We ran r²SCAN on tetragonal Ca3AuZn2 (space group P4/mmm, tetragonal) and found that its principal EFG component V_zz at the Au site is -5.80 ×10²¹ V/m², its (V_xx − V_yy)/V_zz at the Au site is 0.00, its magnitude of the Au quadrupole coupling constant is 76.7 MHz and its highest nuclear quadrupole resonance frequency of gold is 38.4 MHz.
When recoil-free γ-ray resonance absorption by iridium-193 in tetragonal SrIr4Sn6 (space group I-42m, tetragonal) is calculated with r²SCAN, the Ir Mössbauer ΔE_Q is 1.29 mm/s, the principal EFG component V_zz at the Ir site is 7.82 ×10²¹ V/m² and the (V_xx − V_yy)/V_zz at the Ir site is 0.66.
We ran r²SCAN on trigonal Ca2MgO3 (space group P-3m1, trigonal) and found that its h⁺ polaron eff. mass is 3.7 m0.
When triclinic MnAuBr4 (space group P-1, triclinic) is calculated with r²SCAN+U+rVV10, the electron band mass is 0.99 m0.
When non-crystalline Sb0.25Se0.75 is calculated with r²SCAN+rVV10, the mean coordination number is 2.285.
When monolayer Bi2Se3 on Ru(10-10) is calculated with r²SCAN+rVV10 with HSE06 band edges (remark: the sheet didn't stay whole; this method failed a lab check: a barrier's change between two contacts, against spectra), the Schottky barrier height for electrons is -0.566 eV.
When tetragonal MgCoFeO4 (space group P4122, tetragonal) is calculated with r²SCAN+U, the Co 3d electron count per atom (filled states) is 7.1, the DOS-weighted average of E − E_VBM over occupied Co 3d states is -2.07 eV, the Fe 3d electron count per atom (filled states) is 5.6, the DOS-weighted average of E − E_VBM over occupied Fe 3d states is -5.76 eV, the O 2p electron count per atom (filled states) is 5.2 and the DOS-weighted average of E − E_VBM over occupied O 2p states is -3.08 eV.
When tetragonal Fe6Ga2C (space group P4/mmm, tetragonal) is calculated with r²SCAN+SOC, the C orbital moment for magnetization along the c axis is 0.005 Bohr magnetons.
We ran r²SCAN on a neutral Al vacancy in Mn2VAl (space group Fm-3m) (Al-rich) (remark: ends as V on Al's site beside a vacancy of V) and found that its variation of the total magnetic moment is 0.6 Bohr magnetons.
We ran r²SCAN on SrAuF4 (space group I4/mcm) and found that its principal EFG component V_zz at the Au site is -2.41 ×10²¹ V/m² and its (V_xx − V_yy)/V_zz at the Au site is 0.48.
We ran r²SCAN on the 197Au Mössbauer spectrum of La8RuAu2C (space group P-1) and found that its Au Mössbauer ΔE_Q is -1.16 mm/s, its principal EFG component V_zz at the Au site is -11.0 ×10²¹ V/m² and its (V_xx − V_yy)/V_zz at the Au site is 0.03.
When interstitial cadmium (Cd(i)) in tetragonal Ag2CdO4 (space group I41/a, tetragonal) (assuming phase equilibrium with the bulk decomposition products) is calculated with r²SCAN with HSE06 band edges (remark: further charges may be stable), the defect formation energy at the valence band maximum (q = +2) is 0.28 eV.
We ran r²SCAN on recoil-free γ-ray resonance absorption by iridium-193 in orthorhombic LaIrPtAl5 (space group Imm2, orthorhombic) and found that its Ir Mössbauer ΔE_Q is -0.16 mm/s, its principal EFG component V_zz at the Ir site is -0.96 ×10²¹ V/m² and its (V_xx − V_yy)/V_zz at the Ir site is 0.68.
We ran r²SCAN+SOC on tetragonal CrMn2CoN (space group P4/mmm, tetragonal) and found that its nitrogen orbital moment m_orb for S ∥ a is 0.000 Bohr magnetons.
When tetragonal BaPtSb (space group I41md, tetragonal) is calculated with r²SCAN+rVV10, the principal EFG component V_zz at the Pt site is 31.0 ×10²¹ V/m² and the (V_xx − V_yy)/V_zz at the Pt site is 0.04.
When hexagonal La5Pb3Se (space group P63/mcm, hexagonal) is calculated with r²SCAN, the magnon stiffness is 787 meV Å² and the exchange stiffness constant A_ex is 1.0 pJ/m.